Simulation summary

Q: What does r²SCAN give for rhombohedral BaRh2As (R-3m) (on the lattice of BaRh2Sb)?
A: The bulk resistivity × MFP, basal plane is 19.65 10⁻¹⁶ Ω m².